1. bare TiN(100), MoOCl4 adsorbed on a full inhibitor layer of 3-hexyne (bound by hexyne → C6H9* + ½ H2; 2.8 per nm²), 1.78 nm² cell, gas at 10 Pa: transition-state theory on optB88-vdW//r2SCAN+rVV10 (remark: not checked against measurements; the adsorbed precursor has a lower state, perhaps behind a barrier; the adsorbed precursor is ionized, so this holds only at about one per cell; with estimated vibrations) log10 of the equilibrium fractional coverage by the intact molecule, ignoring reactions (400 °C) 0.0
2. non-crystalline HfO2 with 6.7 surface OH groups per square nanometer, tetrakis(dimethylamido)hafnium adsorbed on a full inhibitor layer of pinacolborane (bound by HBpin + H* → BC6H12O2* + H2; 3.3 per nm²), less one molecule per cell,, lateral cell area 1.19 nm², under 10 Pa of gas: transition-state theory on rev-vdW-DF2//r2SCAN+rVV10 (remark: not checked against measurements; one patch of a glass that a learned potential made; with estimated vibrations) log10 of the equilibrium fractional coverage by the intact molecule, ignoring reactions (250 °C) -8.1
3. non-crystalline SiO2 with 4.1 surface OH groups per square nanometer, H2 adsorbed on a full inhibitor layer of CF3COOH (bound by CF3COOH + OH* → C2O2F3* + H2O; 3.4 per nm²), lateral cell area 1.45 nm², under 10 Pa of gas: transition-state theory on HSE06-D3(BJ)//r2SCAN+rVV10 (remark: r2SCAN+rVV10 missed its lab check on layers' densities and losses; one patch of a glass that a learned potential made; the slab has a lower form) log10 of the equilibrium fractional coverage by the intact molecule, ignoring reactions (250 °C) -7.3